Calculated properties

Ti3SnO8 in Cmmm; the RPA on the rivals' mixture (on r2SCAN's orbitals); energy above the rivals' mixture by the RPA 23 meV per atom